Simulation summary

compound; system; functional; remark; result
gaseous InCl2(OH2); name: aquadichloroindium; binary-encounter-Bethe (BEB) theory on G0W0 levels//ωB97X-D3(BJ); not checked against measurements; "total electron-impact ionization cross section at 10 eV 0.135 Å²; total electron-impact ionization cross section at 12 eV 0.632 Å²; total electron-impact ionization cross section at 15 eV 2.63 Å²; total electron-impact ionization cross section at 20 eV 5.69 Å²; total electron-impact ionization cross section at 30 eV 9.72 Å²; total electron-impact ionization cross section at 50 eV 13.1 Å²"
gaseous RhBr(CO)2; name: bromodicarbonylrhodium; binary-encounter-Bethe (BEB) theory on G0W0 levels//ωB97X-D3(BJ); not checked against measurements; "total electron-impact ionization cross section at 10 eV 0.187 Å²; total electron-impact ionization cross section at 12 eV 1.21 Å²; total electron-impact ionization cross section at 15 eV 3.18 Å²; total electron-impact ionization cross section at 20 eV 6.25 Å²; total electron-impact ionization cross section at 30 eV 11.0 Å²; total electron-impact ionization cross section at 50 eV 14.9 Å²"
gaseous Al(NCO); name: (isocyanato)aluminium; binary-encounter-Bethe (BEB) theory on G0W0 levels//ωB97X-D3(BJ); not checked against measurements; "total electron-impact ionization cross section at 10 eV 0.148 Å²; total electron-impact ionization cross section at 12 eV 0.740 Å²; total electron-impact ionization cross section at 15 eV 1.81 Å²; total electron-impact ionization cross section at 20 eV 3.52 Å²; total electron-impact ionization cross section at 30 eV 5.84 Å²; total electron-impact ionization cross section at 50 eV 7.62 Å²"
gaseous GaCl2(NEt2); name: dichloro(diethylamido)gallium; binary-encounter-Bethe (BEB) theory on G0W0 levels//ωB97X-D3(BJ); not checked against measurements; "total electron-impact ionization cross section at 10 eV 0.150 Å²; total electron-impact ionization cross section at 12 eV 0.519 Å²; total electron-impact ionization cross section at 15 eV 2.94 Å²; total electron-impact ionization cross section at 20 eV 8.30 Å²; total electron-impact ionization cross section at 30 eV 15.8 Å²; total electron-impact ionization cross section at 50 eV 21.8 Å²"
gaseous Ti(SiH3)(NMe2)3; name: tris(dimethylamido)(silyl)titanium; binary-encounter-Bethe (BEB) theory on G0W0 levels//ωB97X-D3(BJ); not checked against measurements; "total electron-impact ionization cross section at 10 eV 1.12 Å²; total electron-impact ionization cross section at 12 eV 2.88 Å²; total electron-impact ionization cross section at 15 eV 6.72 Å²; total electron-impact ionization cross section at 20 eV 14.7 Å²; total electron-impact ionization cross section at 30 eV 25.8 Å²; total electron-impact ionization cross section at 50 eV 34.1 Å²"
gaseous ScCl2(NiPr2); name: dichloro(diisopropylamido)scandium; binary-encounter-Bethe (BEB) theory on Hartree-Fock orbitals with an ωB97M-V threshold; not checked against measurements; "total electron-impact ionization cross section at 10 eV 0.317 Å²; total electron-impact ionization cross section at 12 eV 0.689 Å²; total electron-impact ionization cross section at 15 eV 3.16 Å²; total electron-impact ionization cross section at 20 eV 9.04 Å²; total electron-impact ionization cross section at 30 eV 17.6 Å²; total electron-impact ionization cross section at 50 eV 24.9 Å²"
gaseous SiCpCl2; name: dichloro(cyclopentadienyl)silicon; binary-encounter-Bethe (BEB) theory on G0W0 levels//ωB97X-D3(BJ); not checked against measurements; "total electron-impact ionization cross section at 10 eV 0.334 Å²; total electron-impact ionization cross section at 12 eV 1.12 Å²; total electron-impact ionization cross section at 15 eV 3.69 Å²; total electron-impact ionization cross section at 20 eV 8.70 Å²; total electron-impact ionization cross section at 30 eV 15.7 Å²; total electron-impact ionization cross section at 50 eV 21.0 Å²"
gaseous GaCl2(iPr-amd); name: dichloro(N,N'-diisopropylacetamidinato)gallium; binary-encounter-Bethe (BEB) theory on G0W0 levels//ωB97X-D3(BJ); not checked against measurements; "total electron-impact ionization cross section at 10 eV 0.194 Å²; total electron-impact ionization cross section at 12 eV 1.05 Å²; total electron-impact ionization cross section at 15 eV 4.68 Å²; total electron-impact ionization cross section at 20 eV 12.7 Å²; total electron-impact ionization cross section at 30 eV 24.1 Å²; total electron-impact ionization cross section at 50 eV 33.5 Å²"
gaseous SiCl2(NHtBu); name: (tert-butylamido)dichlorosilicon; binary-encounter-Bethe (BEB) theory on G0W0 levels//ωB97X-D3(BJ); not checked against measurements; "total electron-impact ionization cross section at 10 eV 0.220 Å²; total electron-impact ionization cross section at 12 eV 0.740 Å²; total electron-impact ionization cross section at 15 eV 3.23 Å²; total electron-impact ionization cross section at 20 eV 8.78 Å²; total electron-impact ionization cross section at 30 eV 16.6 Å²; total electron-impact ionization cross section at 50 eV 22.7 Å²"
gaseous SnPhCl3; name: trichloro(phenyl)tin; binary-encounter-Bethe (BEB) theory on G0W0 levels//ωB97X-D3(BJ); not checked against measurements; "total electron-impact ionization cross section at 10 eV 0.0194 Å²; total electron-impact ionization cross section at 12 eV 0.734 Å²; total electron-impact ionization cross section at 15 eV 4.04 Å²; total electron-impact ionization cross section at 20 eV 10.4 Å²; total electron-impact ionization cross section at 30 eV 19.1 Å²; total electron-impact ionization cross section at 50 eV 25.9 Å²"
gaseous SeCl(NCO); name: chloro(isocyanato)selenium; binary-encounter-Bethe (BEB) theory on G0W0 levels//ωB97X-D3(BJ); not checked against measurements; "total electron-impact ionization cross section at 10 eV 0.129 Å²; total electron-impact ionization cross section at 12 eV 0.477 Å²; total electron-impact ionization cross section at 15 eV 1.68 Å²; total electron-impact ionization cross section at 20 eV 4.16 Å²; total electron-impact ionization cross section at 30 eV 7.83 Å²; total electron-impact ionization cross section at 50 eV 11.0 Å²"
gaseous InMe2(hfac); name: (hexafluoroacetylacetonato)dimethylindium; binary-encounter-Bethe (BEB) theory on G0W0 levels//ωB97X-D3(BJ); not checked against measurements; "total electron-impact ionization cross section at 10 eV 0.0469 Å²; total electron-impact ionization cross section at 12 eV 0.591 Å²; total electron-impact ionization cross section at 15 eV 2.05 Å²; total electron-impact ionization cross section at 20 eV 6.66 Å²; total electron-impact ionization cross section at 30 eV 15.3 Å²; total electron-impact ionization cross section at 50 eV 24.3 Å²"
gaseous SiMeF2; name: difluoro(methyl)silicon; binary-encounter-Bethe (BEB) theory on G0W0 levels//ωB97X-D3(BJ); not checked against measurements; "total electron-impact ionization cross section at 10 eV 0.0636 Å²; total electron-impact ionization cross section at 12 eV 0.233 Å²; total electron-impact ionization cross section at 15 eV 0.548 Å²; total electron-impact ionization cross section at 20 eV 1.97 Å²; total electron-impact ionization cross section at 30 eV 4.53 Å²; total electron-impact ionization cross section at 50 eV 6.94 Å²"
gaseous Mo(OAc)3; name: tris(acetato)molybdenum; binary-encounter-Bethe (BEB) theory on G0W0 levels//ωB97X-D3(BJ); not checked against measurements; "total electron-impact ionization cross section at 10 eV 0.330 Å²; total electron-impact ionization cross section at 12 eV 0.959 Å²; total electron-impact ionization cross section at 15 eV 3.23 Å²; total electron-impact ionization cross section at 20 eV 8.88 Å²; total electron-impact ionization cross section at 30 eV 17.8 Å²; total electron-impact ionization cross section at 50 eV 26.1 Å²"
gaseous SnMe3(OMe); name: methoxotrimethyltin; binary-encounter-Bethe (BEB) theory on G0W0 levels//ωB97X-D3(BJ); not checked against measurements; "total electron-impact ionization cross section at 10 eV 0.0481 Å²; total electron-impact ionization cross section at 12 eV 0.772 Å²; total electron-impact ionization cross section at 15 eV 2.47 Å²; total electron-impact ionization cross section at 20 eV 6.89 Å²; total electron-impact ionization cross section at 30 eV 13.0 Å²; total electron-impact ionization cross section at 50 eV 17.8 Å²"
gaseous CrI3; name: chromium triiodide; binary-encounter-Bethe (BEB) theory on Hartree-Fock orbitals with an ωB97M-V threshold; "not checked against measurements; its ionization threshold is unsure"; "total electron-impact ionization cross section at 10 eV 0.141 Å²; total electron-impact ionization cross section at 12 eV 1.42 Å²"
gaseous SbCl3(PMe3); name: trichloro(trimethylphosphine)antimony; binary-encounter-Bethe (BEB) theory on Hartree-Fock orbitals with an ωB97M-V threshold; not checked against measurements; "total electron-impact ionization cross section at 10 eV 0.265 Å²; total electron-impact ionization cross section at 12 eV 0.905 Å²; total electron-impact ionization cross section at 15 eV 3.79 Å²; total electron-impact ionization cross section at 20 eV 9.57 Å²; total electron-impact ionization cross section at 30 eV 17.7 Å²; total electron-impact ionization cross section at 50 eV 24.1 Å²"
gaseous SnH2(C2H4); name: (ethylene)dihydridotin; binary-encounter-Bethe (BEB) theory on G0W0 levels//ωB97X-D3(BJ); not checked against measurements; "total electron-impact ionization cross section at 10 eV 0.713 Å²; total electron-impact ionization cross section at 12 eV 1.78 Å²; total electron-impact ionization cross section at 15 eV 3.48 Å²; total electron-impact ionization cross section at 20 eV 6.22 Å²; total electron-impact ionization cross section at 30 eV 9.55 Å²; total electron-impact ionization cross section at 50 eV 11.5 Å²"
gaseous Co(SiCl3)(CO)2; name: dicarbonyl(trichlorosilyl)cobalt; binary-encounter-Bethe (BEB) theory on G0W0 levels//ωB97X-D3(BJ); "not checked against measurements; a ground state's spin is unsure"; "total electron-impact ionization cross section at 10 eV 0.271 Å²; total electron-impact ionization cross section at 12 eV 1.02 Å²; total electron-impact ionization cross section at 15 eV 3.32 Å²; total electron-impact ionization cross section at 20 eV 7.67 Å²; total electron-impact ionization cross section at 30 eV 14.4 Å²; total electron-impact ionization cross section at 50 eV 20.4 Å²"
gaseous Ti(SH)3; name: tris(sulfanyl)titanium; binary-encounter-Bethe (BEB) theory on G0W0 levels//ωB97X-D3(BJ); not checked against measurements; "total electron-impact ionization cross section at 10 eV 0.0603 Å²; total electron-impact ionization cross section at 12 eV 1.30 Å²; total electron-impact ionization cross section at 15 eV 3.95 Å²; total electron-impact ionization cross section at 20 eV 8.05 Å²; total electron-impact ionization cross section at 30 eV 13.1 Å²; total electron-impact ionization cross section at 50 eV 16.3 Å²"
gaseous CHFI2; name: fluorodiiodomethane; binary-encounter-Bethe (BEB) theory on G0W0 levels//ωB97X-D3(BJ); not checked against measurements; "total electron-impact ionization cross section at 10 eV 0.0683 Å²; total electron-impact ionization cross section at 12 eV 1.34 Å²; total electron-impact ionization cross section at 15 eV 3.63 Å²; total electron-impact ionization cross section at 20 eV 6.74 Å²; total electron-impact ionization cross section at 30 eV 10.7 Å²; total electron-impact ionization cross section at 50 eV 13.4 Å²"
gaseous SeCl(NEt2); name: chloro(diethylamido)selenium; binary-encounter-Bethe (BEB) theory on Hartree-Fock orbitals with an ωB97M-V threshold; not checked against measurements; "total electron-impact ionization cross section at 10 eV 0.350 Å²; total electron-impact ionization cross section at 12 eV 0.990 Å²; total electron-impact ionization cross section at 15 eV 2.81 Å²; total electron-impact ionization cross section at 20 eV 7.12 Å²; total electron-impact ionization cross section at 30 eV 13.4 Å²; total electron-impact ionization cross section at 50 eV 18.6 Å²"
gaseous RuH; name: ruthenium monohydride; binary-encounter-Bethe (BEB) theory on Hartree-Fock orbitals with an ωB97M-V threshold; "not checked against measurements; its ionization threshold is unsure"; "total electron-impact ionization cross section at 10 eV 0.485 Å²; total electron-impact ionization cross section at 12 eV 1.15 Å²; total electron-impact ionization cross section at 15 eV 2.40 Å²"
gaseous SeH(SH); name: hydrido(sulfanyl)selenium; binary-encounter-Bethe (BEB) theory on G0W0 levels//ωB97X-D3(BJ); not checked against measurements; "total electron-impact ionization cross section at 10 eV 0.0921 Å²; total electron-impact ionization cross section at 12 eV 0.860 Å²; total electron-impact ionization cross section at 15 eV 2.29 Å²; total electron-impact ionization cross section at 20 eV 4.62 Å²; total electron-impact ionization cross section at 30 eV 7.42 Å²; total electron-impact ionization cross section at 50 eV 9.14 Å²"
gaseous Hthd; name: 2,2,6,6-tetramethyl-3,5-heptanedione (enol); binary-encounter-Bethe (BEB) theory on G0W0 levels//ωB97X-D3(BJ); not checked against measurements; "total electron-impact ionization cross section at 10 eV 0.198 Å²; total electron-impact ionization cross section at 12 eV 0.722 Å²; total electron-impact ionization cross section at 15 eV 3.46 Å²; total electron-impact ionization cross section at 20 eV 10.6 Å²; total electron-impact ionization cross section at 30 eV 21.3 Å²; total electron-impact ionization cross section at 50 eV 30.5 Å²"
gaseous MoHF3; name: trifluorohydridomolybdenum; binary-encounter-Bethe (BEB) theory on G0W0 levels//ωB97X-D3(BJ); not checked against measurements; "total electron-impact ionization cross section at 10 eV 0.00431 Å²; total electron-impact ionization cross section at 12 eV 0.161 Å²; total electron-impact ionization cross section at 15 eV 0.558 Å²; total electron-impact ionization cross section at 20 eV 2.10 Å²; total electron-impact ionization cross section at 30 eV 4.71 Å²; total electron-impact ionization cross section at 50 eV 7.21 Å²"
gaseous Al(CF3)2; name: bis(trifluoromethyl)aluminium; binary-encounter-Bethe (BEB) theory on G0W0 levels//ωB97X-D3(BJ); not checked against measurements; "total electron-impact ionization cross section at 10 eV 0.0409 Å²; total electron-impact ionization cross section at 12 eV 0.230 Å²; total electron-impact ionization cross section at 15 eV 0.688 Å²; total electron-impact ionization cross section at 20 eV 2.36 Å²; total electron-impact ionization cross section at 30 eV 6.24 Å²; total electron-impact ionization cross section at 50 eV 10.4 Å²"
gaseous Pd(allyl)(OH); name: (allyl)(hydroxo)palladium; binary-encounter-Bethe (BEB) theory on G0W0 levels//ωB97X-D3(BJ); not checked against measurements; "total electron-impact ionization cross section at 10 eV 0.296 Å²; total electron-impact ionization cross section at 12 eV 1.27 Å²; total electron-impact ionization cross section at 15 eV 3.17 Å²; total electron-impact ionization cross section at 20 eV 6.61 Å²; total electron-impact ionization cross section at 30 eV 11.5 Å²; total electron-impact ionization cross section at 50 eV 15.7 Å²"
gaseous AlMe2(GeH3); name: (germyl)dimethylaluminium; binary-encounter-Bethe (BEB) theory on G0W0 levels//ωB97X-D3(BJ); not checked against measurements; "total electron-impact ionization cross section at 10 eV 0.129 Å²; total electron-impact ionization cross section at 12 eV 0.839 Å²; total electron-impact ionization cross section at 15 eV 3.00 Å²; total electron-impact ionization cross section at 20 eV 6.94 Å²; total electron-impact ionization cross section at 30 eV 11.8 Å²; total electron-impact ionization cross section at 50 eV 14.9 Å²"
gaseous Co(SiCl3)(CO)3; name: tricarbonyl(trichlorosilyl)cobalt; binary-encounter-Bethe (BEB) theory on G0W0 levels//ωB97X-D3(BJ); not checked against measurements; "total electron-impact ionization cross section at 10 eV 0.231 Å²; total electron-impact ionization cross section at 12 eV 0.809 Å²; total electron-impact ionization cross section at 15 eV 2.84 Å²; total electron-impact ionization cross section at 20 eV 7.75 Å²; total electron-impact ionization cross section at 30 eV 15.6 Å²; total electron-impact ionization cross section at 50 eV 22.6 Å²"
gaseous MgCp(vinyl); name: (cyclopentadienyl)(vinyl)magnesium; binary-encounter-Bethe (BEB) theory on Hartree-Fock orbitals with an ωB97M-V threshold; not checked against measurements; "total electron-impact ionization cross section at 10 eV 0.543 Å²; total electron-impact ionization cross section at 12 eV 1.99 Å²; total electron-impact ionization cross section at 15 eV 3.96 Å²; total electron-impact ionization cross section at 20 eV 7.84 Å²; total electron-impact ionization cross section at 30 eV 13.4 Å²; total electron-impact ionization cross section at 50 eV 17.7 Å²"
gaseous MgH(OEt); name: ethoxohydridomagnesium; binary-encounter-Bethe (BEB) theory on G0W0 levels//ωB97X-D3(BJ); not checked against measurements; "total electron-impact ionization cross section at 10 eV 0.0432 Å²; total electron-impact ionization cross section at 12 eV 0.701 Å²; total electron-impact ionization cross section at 15 eV 2.12 Å²; total electron-impact ionization cross section at 20 eV 4.75 Å²; total electron-impact ionization cross section at 30 eV 8.24 Å²; total electron-impact ionization cross section at 50 eV 10.8 Å²"